DFT results

Task: estimate the BLYP result for K2HfRuO6 (potassium hafnium ruthenium oxide) [No. 225].
Answer: average DOS within approximately ±0.2 eV of the Fermi level 0.512 states/eV per atom and maximum local spin moment 0.000 Bohr magnetons

Q: What does r²SCAN give for Nb2Ti2GeSi [P4mm]?
A: The average DOS within approximately ±0.2 eV of the Fermi level is 0.602 states/eV per atom.

Task: estimate the GGA-PBEsol result for TiNbAl4 [Amm2].
Answer: average DOS within approximately ±0.2 eV of the Fermi level 0.424 states/eV per atom, Hill-averaged shear modulus G_H 87.02 GPa, Hill Young's modulus E_H 212.2 GPa, direction-averaged Drude plasma frequency 4.089 eV, ρ × λ (directional average) 15.51 10⁻¹⁶ Ω m² and VRH Poisson's ratio 0.220

Q: What does HSE give for Mg4AuSn intermetallic [No. 97]?
A: The average DOS within approximately ±0.2 eV of the Fermi level is 0.297 states/eV per atom.

Q: What does GGA-PBEsol give for NbNiCuIn intermetallic [No. 216]?
A: The average DOS within approximately ±0.2 eV of the Fermi level is 0.572 states/eV per atom, the average band velocity magnitude at E_F is 3.608 10⁵ m/s, the Hill-averaged shear modulus G_H is 53.60 GPa, the Hill Young's modulus E_H is 145.7 GPa, the C11 is 206.3 GPa and the C12 is 154.4 GPa.

Task: estimate the rVV10 result for Sc4PAsBi2 [No. 10] (at p = 1.5 GPa).
Answer: average DOS within approximately ±0.2 eV of the Fermi level 0.359 states/eV per atom

Task: estimate the GGA-PBEsol result for PdPtSi2 (palladium platinum silicide) [No. 26] (at the lattice parameters of CoPtSi2).
Answer: average DOS within approximately ±0.2 eV of the Fermi level 0.252 states/eV per atom

Task: estimate the BEEF-vdW result for YWO4 [Cmmm] (-2% biaxial strain in the (001) plane).
Answer: average DOS within approximately ±0.2 eV of the Fermi level 0.435 states/eV per atom, strain energy 9.576 meV per atom and direction-averaged in-plane stress σ_ip (positive for tension) -5.553 GPa

Task: estimate the GGA-PBEsol result for NiCoSi2 (nickel cobalt silicide) [No. 4] (at the lattice parameters of IrCoSi2).
Answer: average DOS within approximately ±0.2 eV of the Fermi level 0.468 states/eV per atom

Task: estimate the MS-PBEl result for Rh2ZnSi (rhodium zinc silicide) [No. 123].
Answer: average DOS within approximately ±0.2 eV of the Fermi level 0.333 states/eV per atom and average band velocity magnitude at E_F 5.656 10⁵ m/s

Task: estimate the GGA-PBEsol result for LaPdPt4 intermetallic [No. 65].
Answer: average DOS within approximately ±0.2 eV of the Fermi level 0.752 states/eV per atom, Hill-averaged shear modulus G_H 77.27 GPa, Hill Young's modulus E_H 204.2 GPa, VRH Poisson's ratio 0.321, polycrystalline longitudinal elastic wave velocity v_l 4.341 km/s and transverse acoustic velocity v_T in polycrystalline form 2.227 km/s

Q: What does r²SCAN give for MnGa intermetallic [No. 198]?
A: The average DOS within approximately ±0.2 eV of the Fermi level is 0.555 states/eV per atom, the spin polarisation of the electronic states near the Fermi level is -69.29 % and the maximum local spin moment is 3.397 Bohr magnetons.

Q: What does LDA give for LaScPt2Zn [I-4m2] (+3% biaxial strain in the (001) plane)?
A: The average DOS within approximately ±0.2 eV of the Fermi level is 0.767 states/eV per atom.

Task: estimate the rSCAN result for W2CuAl5 intermetallic [No. 123].
Answer: average DOS within approximately ±0.2 eV of the Fermi level 0.095 states/eV per atom

Task: estimate the optB88-vdW result for Pt5AuIn2 intermetallic [No. 139] (remark: doubtful: the average over energy may be far from the value at the Fermi level itself, and can even change the other way).
Answer: average DOS within approximately ±0.2 eV of the Fermi level 0.577 states/eV per atom

Task: estimate the HSE result for Rh3PtAl4 intermetallic [No. 47].
Answer: average DOS within approximately ±0.2 eV of the Fermi level 0.177 states/eV per atom